Calculations on Se for Si in the film (site 1, with 4 Ti and 3 Si as neighbours) at a contact of amorphous Ti0.50(Si,Ge)0.50 on Si0.5Ge0.5, sample 4 with PET-MAD (a learned potential, unrelaxed) yield a segregation energy relative to the bulk of -1.45 eV.
Calculations on the Mo Σ3(112) GB with S (site 1) and O (site 2) interstitials in a 3× supercell with r2SCAN (our DFT code, on a learned potential's structure, mesh ang: 32) yield a segregation energy per point defect of -0.685 eV.
Calculations on a (202̄3) GB in Ru with interstitial O at site 1, S substituting for Ru at the expanded site and the Ru atom at the compressed site removed with r2SCAN (our DFT code, on a learned potential's structure, coarse mesh) yield a segregation energy per point defect of -2.21 eV and a grain-boundary energy γGB of -0.109 J/m².
With r2SCAN (VASP, relaxed, arrangements: 3, spin orbit: False), we obtain for Ge hopping along Si¹⁺-Sn(for Si²⁺)-O at a Si(110)/SiO2 interface, model D (entry 71: Si-Si 2.49 Å, Si-O-Si 163°) at +2.0% strain a formation energy referenced to the atom in crystalline Si of 2.78 eV and a net energy change on hopping of -1.40 eV.
With PET-MAD (a learned potential), we obtain for Si hopping along O-Si⁴⁺-O in amorphous SiO2, model E (around 32: Si-O-Si 120° and 133°) a net energy change on hopping of 0.591 eV and an E_mig of 1.27 eV.
Calculations on atomic oxygen on the Zr(0001) surface following a 3 L O₂ exposure at 300 K with the mean of r2SCAN and BEEF-vdW yield an adsorption energy of the last O atoms added of -5.84 eV and a ⟨E_ads(O)⟩ of -5.98 eV.
Calculations on migration of phosphorus via Si⁰–Si³⁺–NH, with oxygen replaced by NH, in Si(110)/SiO₂ interface model A (entry 43: d(Si–Si) = 2.37 Å, ∠Si–O–Si = 145°) at a strain of +1.5% with PET-MAD (a learned potential) yield a net energy change on hopping of 1.46 eV and an E_mig of 1.91 eV.
Calculations on a Σ3(111) grain boundary in Mo with S in hole 2 with PET-MAD (a learned potential) yield a segregation energy per point defect of -1.88 eV, a grain-boundary energy γGB of 0.0479 J/m² and a grain boundary expansion of 0.719 Å.
Calculations on substitutional In on Ge site 4 of plane 3, with 2 Ge and 2 Si nearest neighbors, in sample 9 of an amorphous Ti₀.₅₀(Si,Ge)0.50 contact to Si₀.₅Ge₀.₅ with r2SCAN (VASP, relaxed, spin orbit: False) yield a segregation energy relative to the bulk of -0.553 eV, an electron SBH shift of 0.504 eV and a volume increase due to the dopant of 3.74 Å3.
Calculations on a-Ti₀.₅₀Si₀.₅₀/Si (wide contact sample 1, dopant: P_Si, plane 5, site 8, NN: 4 Si) with r2SCAN meta-GGA yield a volume increase due to the dopant of -3.51 Å3, a residual energy after dopant removal of 0.00041 eV and a magnitude of the residual volume change after removing the dopant of 0.17 Å3.
Calculations on atomic oxygen on the Ru(0001) surface following a 17 L O₂ exposure at 300 K with r2SCAN (VASP) yield an adsorption energy of the last O atoms added of -2.40 eV and a ⟨E_ads(O)⟩ of -2.85 eV.
Calculations on Si hopping along Si³⁺-C(for Si³⁺)-O at a Si(001)/SiO2 interface, model B (entry 1: Si-Si 2.26 Å, Si-O-Si 123°) at +1.0% strain with PET-MAD (a learned potential) yield a formation energy referenced to the atom in crystalline Si of 0.0281 eV and a net energy change on hopping of 0.520 eV.